Computed values

In2S3 (Imm2)
functional: HISS
calculated VBM–CBM gap: 2.37 eV
lab value: In2S3 (β, I41/amd): band gap 2.0 eV (direct)